Calculated properties

| formula | symmetry | case | method | remark | result |
|---|---|---|---|---|---|
| zinc-blende gallium(III) phosphide | #216 | (O_P–N_P) defect complex, charge 0, Cs symmetry, local vibrational mode: the 3rd highest of 5 | r2SCAN | - | isotopic shift in harmonic frequency on replacing the defect's ¹⁴N with ¹⁵N -13.3 1/cm |
| bixbyite In2O3 | Ia-3 | Mo on In's site next to interstitial O, charge 0, C1 symmetry, local vibrational mode: the 2nd highest of 6 | r2SCAN | its lab check passed, but had no case like this | harmonic ¹⁶O → ¹⁸O isotope shift for the defect O atom -6.4 1/cm; change in harmonic vibrational wavenumber when one ¹⁶O located 2.39 Å from the defect's oxygen is replaced by ¹⁸O -14.7 1/cm |